## clean (10-10) surface of GaN, neutral Al atom on Ga's site, surface supercell of 1.32 nm²
r2SCAN+rVV10 results
remark: this method missed its lab check
segregation energy from the sixth atomic layer to the top atomic layer (negative if favourable): 0.34 eV
segregation energy from the sixth atomic layer to the second atomic layer (negative if favourable): -0.10 eV
segregation energy from the sixth atomic layer to the third atomic layer (negative if favourable): 0.05 eV
segregation energy from the sixth atomic layer to the fourth atomic layer (negative if favourable): 0.00 eV

## clean (110) surface of AlAs, neutral C atom on As's site, surface supercell of 1.36 nm²
RPBE//r2SCAN+rVV10 results
remark: r2SCAN+rVV10 missed its lab check; may include the trapping of the dopant's carrier
segregation energy from the sixth atomic layer to the top atomic layer (negative if favourable): 0.28 eV
segregation energy from the sixth atomic layer to the second atomic layer (negative if favourable): -0.11 eV
segregation energy from the sixth atomic layer to the third atomic layer (negative if favourable): 0.23 eV
segregation energy from the sixth atomic layer to the fourth atomic layer (negative if favourable): -0.03 eV